Calculated properties

At the binary-encounter-Bethe (BEB) theory on Hartree-Fock orbitals with an ωB97M-V threshold level, gaseous VH4 (name: vanadium tetrahydride) (remark: not checked against measurements) shows a total EI cross section (10 eV) of 0.0135 Å² and a total EI cross section (12 eV) of 0.0902 Å².
According to binary-encounter-Bethe (BEB) theory on G0W0 levels//ωB97X-D3(BJ), gaseous TeH(SH) (name: hydrido(sulfanyl)tellurium) (remark: not checked against measurements) has a total EI cross section (10 eV) of 0.397 Å², a total EI cross section (12 eV) of 1.40 Å², a total EI cross section (15 eV) of 3.23 Å², a total EI cross section (20 eV) of 5.82 Å², a total EI cross section (30 eV) of 8.84 Å² and a total EI cross section (50 eV) of 10.4 Å².